Computed values

When amorphous Si62C38 at 2.430 g/cm³ is calculated with r²SCAN+rVV10 (remark: a learned potential made the glass), the harmonic phonon specific heat at 100 K is 0.210 J g⁻¹ K⁻¹, the harmonic phonon specific heat at 150 K is 0.386 J g⁻¹ K⁻¹, the harmonic phonon specific heat at 200 K is 0.537 J g⁻¹ K⁻¹, the harmonic phonon specific heat at 250 K is 0.658 J g⁻¹ K⁻¹, the harmonic phonon specific heat at room temperature is 0.753 J g⁻¹ K⁻¹ and the harmonic phonon specific heat at 400 K is 0.880 J g⁻¹ K⁻¹.